Within r²SCAN+rVV10, Ta3SeCl7 in P3m1 is found to have a mean electron effective mass of 2.80 electron masses.
Ba2Ag5Ga4 in Fmmm was studied in r2SCAN, where its width of hyperbolic range equals 0.00 eV and its mean interband ε2 from 800 to 2500 nm equals 39.
Within r²SCAN+rVV10, In3SbS6 in P21/m is found to have a hole mass (at 21° from the normal to the bc plane) of 1.7 m_e, a hole mass (along b) of 1.8 m_e and a hole mass (at 21° from c) of 3.5 m_e.
Within r2SCAN, Zr6RuZn5 in Cmmm is found to have a mean Bader charge (Zr) of 1.23 e, a mean Bader charge (Ru) of -2.00 e and a mean Bader charge (Zn) of -1.07 e.
C3H3F3LiNO3S in P21/c was studied in r²SCAN+rVV10, where its mean Bader basin volume (Li) equals 3.1 Å³, its mean Bader basin volume (C) equals 7.8 Å³, its mean Bader basin volume (O) equals 18.6 Å³, its mean Bader basin volume (N) equals 22.2 Å³, its mean Bader basin volume (H) equals 6.1 Å³ and its mean Bader basin volume (S) equals 4.8 Å³.
BaCrV2O8 in P-3m1 was studied in HSE06, where its calculated band gap equals 2.3 eV.
Within r2SCAN, Ca8In2Ga in C2/m is found to have a net magnetic moment of 0.1 μB per atom.
Ag2CdTiS4 in I-42m was studied in r2SCAN, where its quadrupole coupling size (Ti) equals 5.48 MHz, its highest NQR line (Ti) equals 1.17 MHz, its field gradient Vzz (S) equals 2.37 ×10²¹ V/m², its field gradient's asymmetry (S) equals 0.24, its quadrupole coupling size (S) equals 3.98 MHz and its highest NQR line (S) equals 2.01 MHz.
Within r2SCAN, KEu(CO3)2 in C2/c is found to have a net magnetic moment of 0.6 μB per atom.
HfZr5Ru6 in Immm was studied in r2SCAN, where its volume equals 17 Å³ per atom.
La2YSi2 in P4/mbm was studied in r2SCAN, where its electrons per atom (filled shells, Si 3p) equals 3.0 and its band centre from the Fermi level (filled shells, Si 3p) equals -1.55 eV.
Within r2SCAN, MgCoRhGa in F-43m is found to have a largest spin moment within a sphere of 1.34 μB.